Computed values

1. MgNb6O16 (P1): DFT-r2SCAN density 5.02 g/cm³, energy above competing phases 49 meV/atom, cohesive energy 6.59 eV/atom
2. rhombohedral EuBaF4 (R-3m): DFT-r2SCAN energy of formation -4.12 eV per atom